At the DFT (r2SCAN) level, a neutral Y vacancy (VY) in YMnCo4 [F-43m] (24-site supercell, all Δμ = 0 relative to the elemental phases) shows a formation energy of 3.00 eV.

According to DFT (r2SCAN), Fe substituting for Si in Hf5Si3 [P63/mcm] (5.56% Fe) has a lattice constant a of 7.858 Å, a lattice constant c of 5.499 Å, a mean distance from the doped site to its 11 nearest neighbours of 2.857 Å and a change in volume per atom of 0.176 %.

At the DFT (PBEsol) level, Gd substituting for Nb (GdNb) in zeta-Nb2O5 (site fraction 1/8) shows a lattice constant a of 12.95 Å, a lattice constant b of 4.937 Å, a lattice constant c of 5.676 Å, a mean distance from the doped site to its 6 nearest neighbours of 2.246 Å and a change in volume per atom of 3.863 %.

At the PET-MAD-S 1.6 (machine-learned potential) level, Sc2NS [P63/mmc] shows a shear modulus (Hill average) of 113.0 GPa, a Young's modulus (Hill average) of 266.0 GPa, an elastic constant C11 of 277.4 GPa, an elastic constant C12 of 61.63 GPa, an elastic constant C13 of 62.93 GPa and an elastic constant C33 of 305.8 GPa.

At the DFT (PBEsol) level, a neutral Ge vacancy (VGe) in SrRhIrGe2 [I-4m2] (25-site supercell, all Δμ = 0 relative to the elemental phases) shows a formation energy of 3.25 eV.

At the N12-SX level, a (100) slab of CaAlSiN3 [P21] (film 14.7 angstroms in thickness) shows an ionization energy of 4.14 eV.

According to N12, the (10-10) surface of Y3RhGa3Sn2 [P-62m] (12.4 Å film) has a work function of 3.05 eV.

At the SevenNet-0 (machine-learned potential) level, the (0001) surface of WNi3 [P63/mmc] (4.2 Å film) shows a surface energy of 2.21 J/m².